First-principles data

CdMgGe$_2$O$_6$ [R3] was studied in SCAN (remark: doubtful: it includes the strain energy of another functional's geometry), where its energy of mixing from CdGeO3 and MgGeO3 in the R-3 structure equals 17.44 meV/atom.